Calculated properties

Calculations on a neutral Pd vacancy in Sc$_{4}$Ru$_{3}$Pd (P4/mmm) (32-atom cell) with hybrid DFT (HSE06) yield an average DOS within approximately ±0.4 eV of the Fermi level of 0.407 states/eV per atom.

Calculations on Cu$_{4}$PbGeS$_{4}$Se$_{2}$ (Cm) with TM yield an average DOS within approximately ±0.4 eV of the Fermi level of 0.331 states/eV per atom.

With DFT (LDA), we obtain for a neutral Nb vacancy (14-fold site) in Nb3VRu4 (P4/mmm) (32-atom cell) an average DOS within approximately ±0.4 eV of the Fermi level of 0.881 states/eV per atom.

With DFT-PBEsol, we obtain for Fe substituting for Mn in MnHg3Se4 (P-43m) (1 in 4) an average DOS within approximately ±0.4 eV of the Fermi level of 0.190 states/eV per atom, a near-E$_{F}$ spin polarization of -26.44 %, a total spin moment m$_{s}$ of the cell of 18.73 μB and a maximum site-projected spin moment of 4.124 μB.

Calculations on Ba substituting for Sr in SrLaCu2As2 (P-3m1) (1 in 4) with HISS yield an average DOS within approximately ±0.4 eV of the Fermi level of 0.298 states/eV per atom.

With r2SCAN+rVV10, we obtain for Ir at the Rh position (next to 8 Rh and 4 V) in VRh$_{6}$Ga (P4/mmm) (1 in 24) an average DOS within approximately ±0.4 eV of the Fermi level of 0.814 states/eV per atom.

With DFT-PBEsol, we obtain for In$_{4}$NP$_{2}$As (Pmm2) an average DOS within approximately ±0.4 eV of the Fermi level of 0.046 states/eV per atom.

Calculations on Ga at the B position in titanium monoboride (TiB) (Pnma) (25% Ga) with r2SCAN-L yield an average DOS within approximately ±0.4 eV of the Fermi level of 0.582 states/eV per atom.

With DFT (r2SCAN), we obtain for Mn$_{2}$Co$_{3}$Ga (P-3m1) an average DOS within approximately ±0.4 eV of the Fermi level of 0.803 states/eV per atom, a near-E$_{F}$ spin polarization of 24.56 % and a maximum site-projected spin moment of 3.087 μB.

With hybrid DFT (HSE06), we obtain for LaPdGa (P31m) an average DOS within approximately ±0.4 eV of the Fermi level of 0.507 states/eV per atom.

Calculations on W at the Au position in B11 TiAu (1 in 16) with r2SCAN+SOC yield an average DOS within approximately ±0.4 eV of the Fermi level of 0.637 states/eV per atom.

With DFT-PBEsol, we obtain for CoCu7 (P2/m) an average DOS within approximately ±0.4 eV of the Fermi level of 0.556 states/eV per atom, a near-E$_{F}$ spin polarization of -40.43 % and a maximum site-projected spin moment of 1.343 μB.

Calculations on InAl5P4Sb2 (P3m1) with AM05 yield an average DOS within approximately ±0.4 eV of the Fermi level of 0.116 states/eV per atom.

Calculations on Bi at the Mn position (site 1 of 2) in MgCuMn$_{3}$O$_{8}$ (C2/m) (1 in 6) with OFR2 yield an average DOS within approximately ±0.4 eV of the Fermi level of 0.294 states/eV per atom, a near-E$_{F}$ spin polarization of 15.85 %, a total spin moment m$_{s}$ of the cell of 15.19 μB and a maximum site-projected spin moment of 2.643 μB.

With r2SCAN+SOC, we obtain for ZrPtPd$_{2}$ (P4/mmm) (remark: doubtful: the average over energy may be far from the value at the Fermi level itself, and can even change the other way) an average DOS within approximately ±0.4 eV of the Fermi level of 0.432 states/eV per atom.

Calculations on B1 indium arsenide with DFT (LDA) yield an average DOS within approximately ±0.4 eV of the Fermi level of 0.542 states/eV per atom.

With DFT (r2SCAN), we obtain for Zn substituting for Pt in VPt3 (Pm-3m) (1 in 24) an average DOS within approximately ±0.4 eV of the Fermi level of 0.806 states/eV per atom, a near-E$_{F}$ spin polarization of 64.02 %, a total spin moment m$_{s}$ of the cell of 12.01 μB and a maximum site-projected spin moment of 1.829 μB.

With DFT-PBEsol, we obtain for a neutral Fe vacancy (site 3 of 4) in Fe$_{4}$Co$_{5}$Ni$_{7}$ (P2/m) (32-atom cell) an average DOS within approximately ±0.4 eV of the Fermi level of 1.002 states/eV per atom, a near-E$_{F}$ spin polarization of -49.19 %, a total spin moment m$_{s}$ of the cell of 43.58 μB and a maximum site-projected spin moment of 2.744 μB.

Calculations on a neutral N vacancy (next to 3 Ti and 1 W) in TiWN$_{2}$ (P3m1) (32-atom cell) with DFT (r2SCAN) yield an average DOS within approximately ±0.4 eV of the Fermi level of 0.524 states/eV per atom.

Calculations on La$_{2}$Rh$_{4}$AuAs$_{3}$ (P-4m2) with hybrid DFT (HSE06) yield an average DOS within approximately ±0.4 eV of the Fermi level of 0.384 states/eV per atom.

With TASK, we obtain for TaVMoC$_{2}$ (R3m) an average DOS within approximately ±0.4 eV of the Fermi level of 0.546 states/eV per atom.

Calculations on Sc$_{7}$Rh$_{2}$Se$_{2}$ (Imm2) with r2SCAN+SOC yield an average DOS within approximately ±0.4 eV of the Fermi level of 0.729 states/eV per atom.

With hybrid DFT (HSE06), we obtain for La2PtNi3As4 (C222) an average DOS within approximately ±0.4 eV of the Fermi level of 0.342 states/eV per atom.

With r2SCAN+D3(BJ), we obtain for SnPtS$_{2}$Te$_{2}$ (P3m1) an average DOS within approximately ±0.4 eV of the Fermi level of 0.244 states/eV per atom.